{"formula": "amorphous Sb30Ge13Se57", "xc": "r2SCAN+rVV10", "remark": "a learned potential made the glass", "mass density ρm [g/cm3]": 4.981, "Young's modulus [GPa]": 20.7, "mean coordination number (MCN)": 2.63, "average nearest-neighbor bond length [Å]": 2.577, "formation energy [eV atom⁻¹]": -0.165}
{"formula": "melt-quenched amorphous Ge₀.₄₄Hf₀.₂₅Zr₀.₂Si₀.₁₁O₂", "xc": "r2SCAN+rVV10", "remark": "a learned potential made the glass", "mass density ρm [g/cm3]": 5.371, "Young's modulus [GPa]": 88.8, "mean number of nearest neighbours around a cation": 5.11, "average nearest-neighbor bond length [Å]": 1.940, "formation energy [eV atom⁻¹]": -2.71}
{"formula": "melt-quenched amorphous Ge₁₅Se₈₅", "xc": "r2SCAN", "remark": "a learned potential made the glass", "static dielectric constant ε0": 8.30}
{"formula": "amorphous Ta88Ti12 oxide", "xc": "r2SCAN", "remark": "a learned potential made the glass", "static dielectric constant ε0": 21.1}
{"formula": "amorphous As20Se50S30", "xc": "r2SCAN with HSE06's shift", "remark": "a learned potential made the glass; this method failed a lab check: Tauc gap, between like materials", "calculated Tauc gap [eV]": 1.70}
{"formula": "melt-quenched amorphous SiO₂-La₂O₃-TiO₂-ZrO₂ (16.8 mol% TiO₂, 11.7 mol% La₂O₃ and 5.6 mol% ZrO₂, balance SiO₂)", "xc": "r2SCAN+rVV10", "remark": "a learned potential made the glass", "mass density ρm [g/cm3]": 3.709, "Young's modulus [GPa]": 72.4, "mean number of nearest neighbours around a cation": 4.96, "average nearest-neighbor bond length [Å]": 1.974, "formation energy [eV atom⁻¹]": -3.22}
{"formula": "amorphous Ta50Ti35Bi15 oxide", "xc": "r2SCAN with HSE06's shift", "remark": "a learned potential made the glass", "calculated Tauc gap [eV]": 4.15, "n at 633 nm": 2.271}
{"formula": "amorphous Fe56B24Co20", "xc": "r2SCAN", "remark": "a learned potential made the glass", "mass density ρm [g/cm3]": 7.506, "mean coordination number (MCN)": 12.1, "average nearest-neighbor bond length [Å]": 2.434, "formation energy [eV atom⁻¹]": -0.00353}
{"formula": "amorphous Si49.5Al40.5Sr10 oxynitride with 30% N", "xc": "a learned potential", "ρ_mass [g/cm3]": 2.979, "atomic number density ρ0 [atoms/nm³]": 78.86, "mean cation co-ordination number": 4.417}
{"formula": "melt-quenched amorphous Ge₁₁Sb₂₅Se₃₅Te₂₉", "xc": "r2SCAN+rVV10", "remark": "a learned potential made the glass", "mass density ρm [g/cm3]": 5.232, "Young's modulus [GPa]": 18.7, "mean coordination number (MCN)": 2.59, "average nearest-neighbor bond length [Å]": 2.657, "formation energy [eV atom⁻¹]": -0.103}
{"formula": "amorphous Ti84Pb8W8 oxide", "xc": "r2SCAN", "remark": "a learned potential made the glass", "static dielectric constant ε0": 29.8}
{"formula": "melt-quenched amorphous Si₀.₆₆B₀.₃₄OxNy (N/(N+O) = 0.43)", "xc": "r2SCAN+rVV10", "remark": "a learned potential made the glass", "mass density ρm [g/cm3]": 2.486, "Young's modulus [GPa]": 118, "mean number of nearest neighbours around a cation": 3.63, "average nearest-neighbor bond length [Å]": 1.611, "formation energy [eV atom⁻¹]": -1.94}
{"formula": "amorphous As19Ge7Sb7S67", "xc": "HSE06", "remark": "a learned potential made the glass", "calculated bandgap without tail states [eV]": 2.76}
{"formula": "melt-quenched amorphous Sb₄₁Se₅₀Te₉", "xc": "r2SCAN", "remark": "a learned potential made the glass", "static dielectric constant ε0": 29.2}
{"formula": "melt-quenched amorphous ZrO₂-TiO₂-Nb₂O₅ (41.3 mol% TiO₂ and 5.8 mol% Nb₂O₅, balance ZrO₂)", "xc": "r2SCAN", "remark": "a learned potential made the glass", "static dielectric constant ε0": 25.3}
{"formula": "amorphous W50B39Ir11", "xc": "r2SCAN", "remark": "a learned potential made the glass", "mass density ρm [g/cm3]": 16.08, "mean coordination number (MCN)": 11.2, "average nearest-neighbor bond length [Å]": 2.563, "formation energy [eV atom⁻¹]": -0.00518}
{"formula": "melt-quenched amorphous As₄₁Ge₂₇S₁₂Te₂₀", "xc": "r2SCAN+rVV10", "remark": "a learned potential made the glass", "mass density ρm [g/cm3]": 4.829, "Young's modulus [GPa]": 30.9, "mean coordination number (MCN)": 2.95, "average nearest-neighbor bond length [Å]": 2.500, "formation energy [eV atom⁻¹]": 0.0263}
{"formula": "melt-quenched amorphous ZnO-SnO₂-Ga₂O₃ (27.9 mol% SnO₂ and 11.7 mol% Ga₂O₃, balance ZnO)", "xc": "r2SCAN with HSE06's shift", "remark": "a learned potential made the glass", "n at 633 nm": 2.024}
{"formula": "amorphous Si oxide", "xc": "r2SCAN+rVV10", "remark": "a learned potential made the glass", "mass density ρm [g/cm3]": 2.171, "mean number of nearest neighbours around a cation": 4.01, "average nearest-neighbor bond length [Å]": 1.621, "formation energy [eV atom⁻¹]": -2.97}
{"formula": "melt-quenched amorphous Si₀.₆₄B₀.₃₆OxNy (N/(N+O) = 0.26)", "xc": "r2SCAN+rVV10", "remark": "a learned potential made the glass", "mass density ρm [g/cm3]": 2.222, "Young's modulus [GPa]": 75.6, "mean number of nearest neighbours around a cation": 3.62, "average nearest-neighbor bond length [Å]": 1.583, "formation energy [eV atom⁻¹]": -2.27}
{"formula": "a-La₁₅Ni₆₆W₁₉", "xc": "r2SCAN", "remark": "a learned potential made the glass", "mass density ρm [g/cm3]": 10.45, "average nearest-neighbor bond length [Å]": 2.722, "formation energy [eV atom⁻¹]": 0.0213}
{"formula": "amorphous As18Se49S33", "xc": "r2SCAN with HSE06's shift", "remark": "a learned potential made the glass; this method failed a lab check: Tauc gap, between like materials", "calculated Tauc gap [eV]": 1.66}
{"formula": "amorphous Si69Mg31 oxynitride with 25% N", "xc": "r2SCAN with HSE06's shift", "remark": "a learned potential made the glass", "calculated Tauc gap [eV]": 5.21, "n at 633 nm": 1.681}
{"formula": "amorphous C95B5 at 3.399 g/cm³", "xc": "r2SCAN+rVV10", "remark": "a learned potential made the glass", "Young's modulus [GPa]": 934, "mean coordination number (MCN)": 3.94, "average nearest-neighbor bond length [Å]": 1.532, "formation energy [eV atom⁻¹]": 0.554, "pressure [GPa]": 21}
{"formula": "melt-quenched amorphous Ge₁₅Se₁₃Si₂₂Te₅₀", "xc": "r2SCAN with HSE06's shift", "remark": "a learned potential made the glass; this method failed a lab check: Tauc gap, between like materials", "calculated Tauc gap [eV]": 0.982}
{"formula": "melt-quenched amorphous Ag₀.₁Te₀.₄Se₀.₅", "xc": "r2SCAN+rVV10", "remark": "a learned potential made the glass", "mass density ρm [g/cm3]": 5.601, "Young's modulus [GPa]": 22.3, "mean coordination number (MCN)": 2.71, "average nearest-neighbor bond length [Å]": 2.664, "formation energy [eV atom⁻¹]": 0.0777}
{"formula": "melt-quenched amorphous Al₂O₃-Y₂O₃-SiO₂ (33.3 mol% SiO₂ and 25 mol% Y₂O₃, balance Al₂O₃)", "xc": "r2SCAN+rVV10", "remark": "a learned potential made the glass", "mass density ρm [g/cm3]": 3.624, "Young's modulus [GPa]": 105, "mean number of nearest neighbours around a cation": 4.92, "average nearest-neighbor bond length [Å]": 1.967, "formation energy [eV atom⁻¹]": -3.37}
{"formula": "melt-quenched amorphous C₀.₄₈B₀.₄₂H₀.₁ (1.727 g/cc)", "xc": "r2SCAN+rVV10", "remark": "a learned potential made the glass", "Young's modulus [GPa]": 155, "mean coordination number (MCN)": 3.64, "average nearest-neighbor bond length [Å]": 1.600, "formation energy [eV atom⁻¹]": 0.342, "pressure [GPa]": -4.3}
{"formula": "melt-quenched amorphous SiOxNy (N/(N+O) = 0.95)", "xc": "r2SCAN+rVV10", "remark": "a learned potential made the glass", "mass density ρm [g/cm3]": 3.064, "Young's modulus [GPa]": 259, "mean number of nearest neighbours around a cation": 4.02, "average nearest-neighbor bond length [Å]": 1.738, "formation energy [eV atom⁻¹]": -1.14}
{"formula": "amorphous B32Cu31Zr19Nb18", "xc": "r2SCAN", "remark": "a learned potential made the glass", "mass density ρm [g/cm3]": 7.210, "mean coordination number (MCN)": 11.1, "average nearest-neighbor bond length [Å]": 2.617, "formation energy [eV atom⁻¹]": -0.199}
{"formula": "melt-quenched amorphous Al₂O₃-doped SiO₂ (17.6 mol% Al₂O₃)", "xc": "r2SCAN", "remark": "a learned potential made the glass", "static dielectric constant ε0": 4.77}
{"formula": "melt-quenched amorphous Ge₃₁Se₂₀Te₄₉", "xc": "r2SCAN+rVV10", "remark": "a learned potential made the glass", "mass density ρm [g/cm3]": 5.060, "Young's modulus [GPa]": 18.7, "mean coordination number (MCN)": 2.62, "average nearest-neighbor bond length [Å]": 2.581, "formation energy [eV atom⁻¹]": -0.0115}